| crystal | symmetry | theory | result | observed |
|---|---|---|---|---|
| ZrSnO4 | Cmmm, No. 65 | GW (G0W0 from r2SCAN) | calculated least direct gap 4.36 eV; quasiparticle weight at valence top 0.77; quasiparticle weight at conduction bottom 0.83; calculated band gap with spin-orbit coupling 4.37 eV; calculated least direct gap with spin-orbit coupling 4.37 eV | - |
| Ba3Fe2TiO9 | P6_3mc, No. 186 | DFT-HSE06 | calculated least direct gap 1.97 eV | - |
| K(O2)F2 | C2/m, No. 12 | r2SCAN+rVV10 | calculated least direct gap 1.49 eV | - |
| C4H12Cl3N4O2Rh | P-1, No. 2 | DFT-HSE06 | calculated least direct gap 4.23 eV; calculated band gap with spin-orbit coupling 4.17 eV | - |
| C28H24N2O2S | C2, No. 5 | DFT-HSE06 | calculated least direct gap 4.60 eV; calculated band gap with spin-orbit coupling 4.60 eV | - |
| Sr3PbS4 | Pmmm, No. 47 | DFT-HSE06 | calculated least direct gap 2.95 eV; calculated band gap with spin-orbit coupling 2.19 eV; calculated least direct gap with spin-orbit coupling 2.19 eV | - |
| Cs2YbCuCl6 | Fm-3m, No. 225 | DFT-HSE06 | calculated least direct gap 1.24 eV | - |
| high-pressure orthorhombic iron tetraphosphide | - | DFT-HSE06 | calculated least direct gap 2.18 eV; calculated band gap with spin-orbit coupling 1.83 eV | FeP4 (monoclinic, P21/c): band gap = 0.32 eV (300 K, thermal gap, twice the resistivity activation energy, resistivity vs temperature) |